First-principles data

GaAl$_2$As$_3$(010) surface in Pmn2$_1$, orthorhombic, 12.1 Å film; PBEsol+D3(BJ); calculated bandgap energy: 0.9 eV
MgLa3AlS7 in P63, P substituting for S (site 3 of 3), 1 in 14; GAM; total spin magnetic moment of the cell: 1 Bohr magnetons; maximum site-projected spin moment: 0.328 Bohr magnetons
HgZn5S5Se in P3m1, Cl substituting for S (site 5 of 5), 1 in 20; rev-vdW-DF2 (remark: doubtful: it includes the strain energy of another functional's geometry); ΔE$_{sub}$: 1.1 eV
Ac3La in Pm-3m; DFT (r2SCAN); shear sound speed (polycrystalline): 1.111 km/s; Debye temperature from elastic constants: 105.0 K
SrYO(110) surface in C2/m, monoclinic, 7.8 Å film; MACE-MPA-0 (machine-learned potential) (remark: doubtful: the cells may differ in a second way, such as a distortion that only some of them made, so their differences needn't come from the stated change); surface formation energy: 0.4 J m⁻²
CsNaCd$_2$Sb$_2$(11-20) surface in P-3m1, trigonal, 12.1 Å film; DFT (LDA); E$_{vac}$ − E$_{CBM}$: 3.4 eV
V$_2$Se$_3$(001) surface in P-1, triclinic, 7.8 Å film; HSEsol (remark: not the ground state); net spin moment: 0.8 μB/atom
Ag2Nb3Se6Te in Amm2, (010) surface, 5.1 Å film; DFT (r2SCAN); electron work function: 4.9 eV
Cr$_2$RhN in P-6m2, hexagonal, neutral N on the Cr site (N$_\text{Cr}$), 36-atom cell, from the pure elements; DFT (r2SCAN); formation enthalpy: 3.1 eV
Ba3In2Bi4 in C2/m, (010) surface, 9.8 Å film; DFT (r2SCAN); surface formation energy: 0.5 J m⁻²
ScAuIn in P6$_3$/mmc, hexagonal; PET-OMat-S (machine-learned potential); incompressibility: 83 GPa
Ba2Au2Sn in Immm, (100) surface, 7.1 Å film; DFT (r2SCAN) (remark: doubtful); density of states N(E) averaged over approximately E$_F$ ± 0.2 eV: 0.474 states/eV per atom
La$_6$Ga$_2$BC in Cm, monoclinic; DFT-PBEsol; density of states N(E) averaged over approximately E$_F$ ± 0.4 eV: 0.891 states/eV per atom
ScZrCu$_4$Ga$_2$(11-20) surface in P-6m2, hexagonal, 4.2 Å film; DFT (r2SCAN); electron work function: 4.2 eV
LaSnSe in P4/nmm, tetragonal; DFT-PBEsol; calculated bandgap energy: 0.0 eV
Rh$_3$Al$_4$ in R-3m, rhombohedral; hybrid DFT (HSE06); density of states N(E) averaged over approximately E$_F$ ± 0.2 eV: 0.399 states/eV per atom
GeP, sheet; DFT (LDA); ionization potential: 5.9 eV
Ga$_5$Al$_3$As$_6$Sb$_2$ in Pm, monoclinic, Sb-site Se (Se$_\text{Sb}$) (next to 1 Al and 3 Ga), 1 in 4; DFT (LDA); calculated maximum gap around the Fermi energy: 0.317 eV; calculated highest occupied to lowest unoccupied eigenvalue gap: 0.000 eV
Mn$_3$Fe$_2$Co$_2$(11-20) surface in R-3m, rhombohedral, 4.8 Å film; hybrid DFT (HSE06) (remark: doubtful: it includes the strain energy of another functional's geometry); surface formation energy: 3.0 J m⁻²
perovskite InCrO$_3$(001) surface, 7.7 Å film; hybrid DFT (HSE06) (remark: not the ground state); maximum site-projected spin moment: 2.579 Bohr magnetons
CaPdAgSi$_2$, (100) thin film, about 10 Å thick, with Cd for the outermost Ag; hybrid DFT (HSE06); density of states N(E) averaged over approximately E$_F$ ± 0.2 eV: 0.354 states/eV per atom
Ca2LaRuO6 in Pc, Na substituting for Ca (6-fold site), 1 in 8; r2SCAN+D3(BJ) (remark: not the ground state; doubtful: it includes the strain energy of another functional's geometry); ΔE$_{sub}$: 4.0 eV
Pd$_7$CuP$_2$(100) surface in I4/mmm, tetragonal, 5.8 Å film; hybrid DFT (HSE06); calculated bandgap energy: 0.0 eV
Mn$_3$P(001) surface in Cmcm, orthorhombic, 3.4 Å film; DFT-PBEsol (remark: not the ground state); surface formation energy: 2.7 J m⁻²